DFT-r2SCAN run on CuInGeS4 in I-4, No. 82, ε_biax = +3% in the (100) plane, all other strains zero finished: avg. NN distance rNN = 2.299 Å, shortest S–neighbor distance in the first coordination shell = 2.249 Å, first-shell S bond distance (max.) = 2.516 Å
r²SCAN0+SOC run on SnPbS2 in Pm (remark: doubtful: the cells may differ in a second way, such as a distortion that only some of them made, so their differences needn't come from the stated change) finished: calculated band gap = 1.31 eV [measured: SnPbS2 (Pnma): optical gap 1.05 eV]
DFT-HSE06 run on Sn3BiSbSe6 in P312, No. 149 (remark: doubtful: the cell and its end members may not have kept one structure) finished: formation energy referenced to the P-31m phases of Sn3Sb2Se6 and Sn3Bi2Se6 = 0.951 meV per atom
SOGGA run on Ta2Pb in I4/mmm, No. 139 finished: density of states N(E) averaged over approximately EF ± 0.2 eV = 0.426 states/eV per atom, avg. Fermi velocity vF = 5.247 10⁵ m/s, GH = 83.06 GPa, E_Hill = 213.3 GPa, elastic stiffness c11 = 252.8 GPa, elastic stiffness c12 = 146.0 GPa
optB86b-vdW run on Ga3AlSb4 in P3m1, No. 156 finished: average volume per atom = 29.4 Å^3/atom
DFT-r2SCAN run on Cd2Pb2S3Te in R3m finished: CBM effective mass = 0.66 m_e
PET-OMAD-S (machine-learned potential) run on BeHgS2 in R3m, No. 160 finished: average volume per atom = 19.1 Å^3/atom
DFT-r2SCAN run on Mg2Cd2S3Se in P3m1, No. 156 finished: calculated lowest direct bandgap = 1.908 eV
TM run on CaSb2SnO6 in R3, No. 146 (remark: doubtful) finished: orientationally averaged effective hole mass (harmonic average) = 6.746 m_e
DFT-HSE06 run on SnCSi in P-3m1, No. 164 (remark: without LO-TO splitting) finished: highest phonon wavenumber at q = 0 (without LO–TO splitting) = 779 cm-1
DFT-r2SCAN run on Ba2ZrSnO6 in Fm-3m, at 2 GPa finished: unit-cell parameter a = 8.304 Å, calculated density = 6.735 g/cm3, avg. NN distance rNN = 2.241 Å, shortest O–neighbor distance in the first coordination shell = 2.065 Å, first-shell O bond distance (max.) = 2.087 Å, volumetric strain = -1.187 %
DFT-r2SCAN run on InGa2BP3Sb in Amm2, No. 38 finished: ΔEf = -0.23 eV atom⁻¹